Compound & Space group & System & Functional & Remark & Result \\
\hline
CuPt-ordered InAs$_{0.5}$Sb$_{0.5}$ & R3m & at 4 GPa & GGA-PBEsol & - & D(E) averaged from about 0.2 eV below to about 0.2 eV above E$_{F}$ 0.031 states/eV per atom \\
VFe$_{2}$C & Pna2$_{1}$ & -2.25% uniaxial strain along [100] & GGA-PBEsol & - & unit-cell parameter a 4.899 Å; lattice parameter b 4.498 Å; cell length c 6.679 Å; theoretical density 7.883 g/cc; nearest-neighbor distance averaged over all atoms 1.965 Å; d$_{min}$(C–first shell) 1.914 Å \\
CrCo$_{2}$Te$_{4}$ & C2/m & - & PET-OMat-S (machine-learned potential) & - & bulk modulus B 50 GPa \\
Ag$_{2}$PbGeO$_{4}$ & P$\bar{6}$m2 & - & r²SCAN & - & theoretical density 7.299 g/cc; nearest-neighbor distance averaged over all atoms 2.080 Å; unit-cell parameter a 3.911 Å; cell length c 9.613 Å; average Ge-site bond length (2 nearest neighbors) 1.732 Å \\
PdNi3GeSi3 & R3 & -1% uniaxial strain along [11-20] & GGA-PBEsol & - & volume 12.3 Å^3/atom \\
CaAgGa$_{3}$ & I$\bar{4}$m2 & - & GGA-PBEsol & - & D(E) averaged from about 0.2 eV below to about 0.2 eV above E$_{F}$ 0.344 states/eV per atom; Hill-averaged shear modulus G$_{H}$ 27.51 GPa; VRH Young's modulus 72.53 GPa; C$_{11}$ 99.05 GPa; C$_{12}$ 32.42 GPa; C$_{13}$ 58.36 GPa \\
Zr$_{6}$C & P$\bar{3}$1m & - & LDA & - & bulk modulus B 114 GPa \\
CrCuPd$_{6}$ & P4/mmm & - & HSE & not the ground state & D(E) averaged from about 0.2 eV below to about 0.2 eV above E$_{F}$ 0.628 states/eV per atom; spin polarization P close to the Fermi level 61.09 %; largest local spin magnetic moment μ$_{spin}$ 3.635 μB \\
Ti9O17 & P-1 & +2% biaxial strain in the (010) plane & HISS & - & D(E) averaged from about 0.4 eV below to about 0.4 eV above E$_{F}$ 0.288 states/eV per atom \\
GaBP$_{2}$ & P3m1 & -0.8% biaxial strain in the (11-20) plane & PET-MAD-S 1.6 (machine-learned potential) & - & volume 15.5 Å^3/atom \\
LiTcO$_{4}$ & Cmcm & - & GGA-PBEsol & - & Hill-averaged shear modulus G$_{H}$ 19.56 GPa; VRH Young's modulus 47.02 GPa; 50th-percentile optical transition energy 6.241 eV; Poisson's ratio (Voigt–Reuss–Hill average) 0.202; longitudinal wave velocity of the polycrystalline aggregate 3.825 km/s \\
Ta$_{7}$Rh$_{6}$ & R$\bar{3}$m & - & r²SCAN & - & D(E) averaged from about 0.4 eV below to about 0.4 eV above E$_{F}$ 0.811 states/eV per atom \\
Pd$_{2}$CuSn & P4/mmm & - & HSE & - & C$_{13}$ 130.6 GPa; C$_{33}$ 195.2 GPa; C$_{44}$ 62.20 GPa; Poisson's ratio (Voigt–Reuss–Hill average) 0.351; longitudinal wave velocity of the polycrystalline aggregate 4.476 km/s; transverse sound velocity v$_{t}$ of the polycrystalline aggregate 2.147 km/s \\
ordered WGe$_{0.5}$Sn$_{1.5}$ & Cm & - & PET-OMAD-S (machine-learned potential) & - & lowest zone-center optical phonon frequency (negative if imaginary) 92.73 cm-1 \\
PdHgF6 & R-3 & - & SevenNet-l3i5+D3(BJ) (machine-learned potential) & - & Hill-averaged shear modulus G$_{H}$ 11.01 GPa; VRH Young's modulus 29.77 GPa; C$_{11}$ 46.90 GPa; C$_{12}$ 21.93 GPa; C$_{13}$ 29.07 GPa; C$_{33}$ 50.35 GPa \\
Fe$_{5}$Sn & P4/mmm & - & PET-OMat-S (machine-learned potential) & - & Hill-averaged shear modulus G$_{H}$ 56.13 GPa; VRH Young's modulus 137.5 GPa; C$_{11}$ 118.9 GPa; C$_{12}$ 48.55 GPa; C$_{13}$ 68.94 GPa; C$_{33}$ 156.0 GPa \\
CaLiBi & P6$_{3}$/mmc & - & SevenNet-0 (machine-learned potential) & - & C$_{44}$ 12.32 GPa; Poisson's ratio (Voigt–Reuss–Hill average) 0.307; longitudinal wave velocity of the polycrystalline aggregate 2.648 km/s; transverse sound velocity v$_{t}$ of the polycrystalline aggregate 1.397 km/s; Θ$_{D}$ (elastic) 155.9 K \\
BaSiV$_{2}$O$_{8}$ & P$\bar{3}$m1 & - & CHGNet 0.3.0 (machine-learned potential) & - & lowest zone-center optical phonon frequency (negative if imaginary) -58.94 cm-1 \\
Na2ZnTiTe4 & I-4 & - & GGA-PBEsol & - & hole eff. mass (directional harmonic avg.) 0.799 m₀ \\
In$_{2}$S$_{3}$ & Cc & -1.5% uniaxial strain along [010] & HSE & - & distance from sulfur to the furthest atom in its first coordination sphere 2.746 Å; strain averaged over the two transverse directions 0.646 % \\
Mg$_{3}$SnSe$_{2}$Te$_{2}$ & R3m & - & r²SCAN & - & hole eff. mass (directional harmonic avg.) 0.498 m₀ \\
KAgCl3 & R-3c & started as R-3c & r²SCAN & doubtful: two programs disagree under PBEsol & reflectivity at 589 nm 23.24 % \\
Ba$_{2}$Li$_{2}$STeF$_{2}$ & P4mm & - & r²SCAN+rVV10 & - & calculated smallest valence-to-conduction band gap at the same k-point 3.107 eV \\
C3H6N8O6 & P-1 & at 2 GPa & HSE06+D3(BJ) & - & calculated smallest valence-to-conduction band gap at the same k-point 3.144 eV \\
Nb$_{3}$CoNi$_{2}$Si$_{3}$ & P3m1 & on the lattice of Hf3CoNi2Si3 & r²SCAN & doubtful: the average over energy may be far from the value at the Fermi level itself, and can even change the other way & D(E) averaged from about 0.2 eV below to about 0.2 eV above E$_{F}$ 0.456 states/eV per atom \\
Au$_{6}$In$_{2}$Ge & C2/m & - & GGA-PBEsol & - & D(E) averaged from about 0.2 eV below to about 0.2 eV above E$_{F}$ 0.326 states/eV per atom \\
ordered Sn$_{0.5}$Ge$_{0.5}$Pb$_{3}$ & Pmm2 & at 1.5 GPa & GGA-PBEsol & - & D(E) averaged from about 0.2 eV below to about 0.2 eV above E$_{F}$ 0.255 states/eV per atom \\
Mo$_{5}$Mn$_{3}$ & P4/mmm & - & GGA-PBEsol & - & volume 13.7 Å^3/atom \\
Ca$_{3}$YNP$_{2}$ & Immm & - & mBJ & - & calculated smallest valence-to-conduction band gap at the same k-point 1.487 eV \\
SiO$_{2}$ & P6$_{3}$22 & -2.4% uniaxial strain along [11-20] & Vashishta (force field) & doubtful: the cells may differ in a second way, such as a distortion that only some of them made, so their differences needn't come from the stated change & strain energy 0.223 meV atom⁻¹; stress along the uniaxial loading direction (positive for tension) -1.084 GPa \\
ordered Sn$_{0.25}$Ge$_{0.75}$O$_{2}$ & C2/m & -2% uniaxial strain along [100] & GW (G₀W₀@PBE) & - & calculated VBM–CBM gap 3.27 eV \\
WNb2Cr2N5 & Imm2 & - & HSE12 & - & calculated VBM–CBM gap 0.00 eV \\